compound	symmetry	case	functional	remark	result
V2Te9	C2/c	-	HSE06+D3(BJ)	-	calculated minimum vertical band gap 0.890 eV
Hg2Pb2SnSe5	I4/mmm	at 4 GPa	HLE17	-	mean density of states in a window of roughly ±0.2 eV centred on E_F 0.189 states/eV per atom
MnAu2Ag6	P-1	+2% uniaxial strain along [100]	PBEsol	-	maximum first-shell bond length around gold 2.915 Å; average strain perpendicular to the loading direction -0.793 %
Sc2FeTl4Sn2	I4/mmm	-	MACE-MPA-0 (machine-learned potential)	without LO-TO splitting	maximum zone-center phonon frequency (no LO-TO splitting) 159 cm^-1
PdSBr	C2/m	+3% biaxial strain in the (001) plane	GW (G0W0@PBE)	-	calculated energy gap 1.34 eV
CaAg6Ge2	P4/mmm	+1% biaxial strain in the (001) plane	PBEsol	-	average volume per atom 18.6 Å^3/atom
FeCo4Sn5	P4/mmm	-	PET-OMat-S (machine-learned potential)	without LO-TO splitting	maximum zone-center phonon frequency (no LO-TO splitting) 184 cm^-1
ZnAg7	Fm-3m	-	GFN1-xTB (tight binding)	-	average volume per atom 18.8 Å^3/atom